DFT results

cubic MgCuP (110) surface (#216), 8.2 Å thick film; HSE06; average distance from each atom to its closest neighbor 2.439 Å; extent of the slab's atomic coordinates along the surface normal 6.261 Å; closest atom–atom distance 2.355 Å